Calculated properties

Calculations on SnGe in Amm2 with DFT-r2SCAN yield a cell length a of 5.543 Å, a lattice parameter b of 10.66 Å, a lattice constant c of 6.276 Å, a mass per unit volume of 6.851 g/cm^3, a ⟨d_NN⟩ of 2.729 Å and a minimum nearest-neighbour distance for Sn of 2.759 Å.

With DFT-r2SCAN, we obtain for the aluminum tungsten oxide Al₂W₂O₇ in C2/m, no. 12 (at 5 GPa) a cell length a of 6.878 Å, a lattice parameter b of 7.023 Å, a lattice constant c of 5.002 Å, a mass per unit volume of 7.517 g/cm^3, a ⟨d_NN⟩ of 1.786 Å and a shortest Al nearest-neighbour distance of 1.733 Å.